{"formula": "CrCoP", "sg": "Pnma", "case": "(210) surface, ending in P over Cr", "xc": "DFT-r2SCAN", "mean specific surface energy [J/m2]": 1.74, "azimuthally averaged mean surface stress (tensile > 0) [N/m]": 1.6}